Crystal & Space group & System & Theory & Remark & Result \\
\hline
amorphous gallium-zinc oxide (1:1 Ga:Zn) & - & O atom (bonded to 4 Zn at 1.90 to 1.98 Å), quenched, defect-free, sample ID 4 & DFT-r2SCAN & such values missed their lab check; a learned potential made the glass & oxygen-17 quadrupolar coupling C_Q -1.34 MHz; EFG asymmetry parameter η 0.68 \\
alpha-quartz GeO2 & P3121 & S on O's site, net spin 0 μB at charge +2 and 1 μB at charge +1, in a metastable form at charge +1 & HISS & it has rearranged away from the named sites; the same atoms are lower as another defect; this method missed its lab check & (2+/1+) double donor level above the valence band 3.73 eV; (2+/1+) double donor level below the conduction band 3.18 eV \\
w-aluminium nitride & - & Al-site Ge next to N-site S, charge -1, spin 1/2, about Cs symmetry, nucleus: N with 4 Al at 1.81 to 2.03 Å, 2.57 Å from the atom with the most spin & DD-PBE0 on HSE06 geometries & - & isotropic hyperfine parameter A$_{iso}$ of ¹⁴N 6.22 MHz; dipolar hyperfine coupling T of ¹⁴N (A∥ = A$_{iso}$ + 2T) 1.51 MHz; ¹⁴N nuclear quadrupole coupling constant -1.04 MHz; site spin magnetisation (Voronoi-cell integration) 0.027 electrons \\
α-Si3N4 & P31c & Ce on Si's site, on the 6c site with 4 N neighbours at a mean 1.74 Å & DD-RSH-CAM & - & cerium displacement from the lattice site in the +2 charge state 1.96 Å \\